Computed values

1. Sr2NiSi2 [C2/m]: DFT (r2SCAN) modulus of rigidity (G) 25 GPa, Young's modulus 64 GPa
2. Sc2AgGa [Fm-3m]: DFT (r2SCAN) modulus of rigidity (G) 46 GPa, Young's modulus 117 GPa
3. PbPt2Er2Sm3 [I-42m, tetragonal]: DFT (r2SCAN) modulus of rigidity (G) 23 GPa, Young's modulus 63 GPa
4. Li2Mg(CO3)2·2H2O [P21/c, monoclinic]: r²SCAN+rVV10 modulus of rigidity (G) 34 GPa, Young's modulus 86 GPa